DFT results

| Formula | Symmetry | System | Theory | Result |
|---|---|---|---|---|
| strontium hafnate | #74 | - | PBE | distance from oxygen to the furthest atom in its first coordination sphere 2.102 angstrom |
| Na4TeO5 | #2 | at 4 GPa | PBE | distance from oxygen to the furthest atom in its first coordination sphere 2.100 angstrom; relative volume change -5.979 % |
| SnSiO4 | C2221 | -1% biaxial strain in the (001) plane | PBEsol | distance from oxygen to the furthest atom in its first coordination sphere 1.646 angstrom; strain along the (001) plane normal 0.350 % |
| LuAgV4O12 | #2 | - | PBEsol | distance from oxygen to the furthest atom in its first coordination sphere 2.022 angstrom |
| alpha-ferrous sulphate | - | - | PBE | distance from oxygen to the furthest atom in its first coordination sphere 1.513 angstrom |
| KBiZr2O6 | #25 | at 2.5 GPa | PBE | distance from oxygen to the furthest atom in its first coordination sphere 2.373 angstrom; relative volume change -2.029 % |
| RbVCrO6 | #74 | - | LDA | distance from oxygen to the furthest atom in its first coordination sphere 1.829 angstrom |
| Ba3ZrTi2O9 | #25 | -1% uniaxial strain along [001] | r2SCAN | distance from oxygen to the furthest atom in its first coordination sphere 2.144 angstrom; mean transverse normal strain 0.215 % |
| karrooite (magnesium dititanate) | #63 | at 6 GPa | PBEsol | distance from oxygen to the furthest atom in its first coordination sphere 2.166 angstrom; relative volume change -3.245 % |
| RuIr2NbO8 | #44 | - | PBEsol | distance from oxygen to the furthest atom in its first coordination sphere 2.059 angstrom |
| Ge3SiO8 | P2/m | +2.4% biaxial strain in the (010) plane | PBEsol | distance from oxygen to the furthest atom in its first coordination sphere 1.991 angstrom; strain along the (010) plane normal -1.323 % |
| ordered Mg0.75Hg0.25O | #65 | - | PBE | distance from oxygen to the furthest atom in its first coordination sphere 2.388 angstrom |
| ordered Mg0.125Cd0.375Zn0.5O | #6 | +0.75% uniaxial strain along [001] | PBEsol | distance from oxygen to the furthest atom in its first coordination sphere 2.218 angstrom; mean transverse normal strain -0.288 % |
| gamma-TaNO | - | +1.6% uniaxial strain along [100] | PBEsol | distance from oxygen to the furthest atom in its first coordination sphere 1.972 angstrom; mean transverse normal strain -0.476 % |
| TiVO4 | #11 | -3% uniaxial strain along [010] | PBEsol | distance from oxygen to the furthest atom in its first coordination sphere 2.007 angstrom; mean transverse normal strain 0.553 % |
| IrWO5 | #38 | - | r2SCAN | distance from oxygen to the furthest atom in its first coordination sphere 2.089 angstrom |
| InScAl2O6 | P21/c | -0.5% biaxial strain in the (001) plane | PBE | distance from oxygen to the furthest atom in its first coordination sphere 1.856 angstrom; strain along the (001) plane normal 0.276 % |
| GeSiN2O | Cm | -3% uniaxial strain along [100] | PBE | distance from oxygen to the furthest atom in its first coordination sphere 1.777 angstrom; mean transverse normal strain 0.482 % |
| potassium wolframate | #12 | -0.8% biaxial strain in the (001) plane | PBEsol | distance from oxygen to the furthest atom in its first coordination sphere 1.786 angstrom; strain along the (001) plane normal 0.386 % |
| Na12Au2CuAgO8 | #38 | -3% biaxial strain in the (001) plane | PBE | distance from oxygen to the furthest atom in its first coordination sphere 2.491 angstrom; strain along the (001) plane normal 1.454 % |
| scandium aluminate | #8 | -1% biaxial strain in the (100) plane | PBE | distance from oxygen to the furthest atom in its first coordination sphere 2.160 angstrom; strain along the (100) plane normal 1.069 % |
| Na4B2O5 | #15 | +1% biaxial strain in the (100) plane | PBE | distance from oxygen to the furthest atom in its first coordination sphere 1.449 angstrom; strain along the (100) plane normal -0.759 % |
| ordered Sn0.625Ge0.375O | #8 | at 1.5 GPa | rev-vdW-DF2 | distance from oxygen to the furthest atom in its first coordination sphere 2.433 angstrom; relative volume change -4.193 % |
| W2CO | #9 | at 2 GPa | PBE | distance from oxygen to the furthest atom in its first coordination sphere 2.407 angstrom; relative volume change -0.763 % |